First-principles data

Compound & Space group & Functional & Energy relative to the composition-weighted average of Hf$_{3}$ZrS$_{8}$ and Ti$_{3}$ZrS$_{8}$ in their P2/m forms [meV/atom] \\
\hline
HfS$_{8}$Ti$_{2}$Zr & P2/m & PBE+D3(BJ) & 8.648 \\